First-principles data

[GGA-PBEsol] Mo3CrN4 (space group P-6m2), ε_biax = -1.6% in the (0001) plane: density of states within about 0.2 eV of the Fermi level = 0.491 states/eV per atom, energy relative to the unstrained cell = 11.45 meV/atom, mean in-plane stress, positive in tension = -12.88 GPa